DFT results

With HSE06 hybrid DFT, we obtain for ordered Cd0.5Zn0.5Te (No. 33) a calculated lowest direct bandgap of 1.821 eV. With r2SCAN meta-GGA, we obtain for ReRa2LiO6 (No. 225) a calculated lowest direct bandgap of 2.249 eV. With CAM-B3LYP, we obtain for ZnHg2CdTe4 (No. 82) (under biaxial strain of -0.8% in the (001) plane) a calculated lowest direct bandgap of 2.949 eV. Calculations on C8H4N2S2 (No. 14) (pressure: 2 GPa) with DD-r²SCANH yield a calculated lowest direct bandgap of 4.526 eV. Calculations on InSbS3 (No. 156) with r²SCAN+D3(BJ) yield a calculated lowest direct bandgap of 1.111 eV. Calculations on Mo2Na8N4SO3 (No. 1) with sX-LDA yield a calculated lowest direct bandgap of 2.968 eV. Calculations on Bi2GeO5 (Cmc21) (-3% biaxial strain in the (001) plane) with HSE06 hybrid DFT yield a calculated lowest direct bandgap of 3.740 eV. Measurements on Bi2GeO5 (orthorhombic, Cmc21) find an optical gap of 3.35 eV (powder, nanostructure, from absorption edge near 370 nm, nanosheet microflowers, UV-vis diffuse reflectance). With PBEsol0, we obtain for AgCsSe (No. 63) a calculated lowest direct bandgap of 3.412 eV.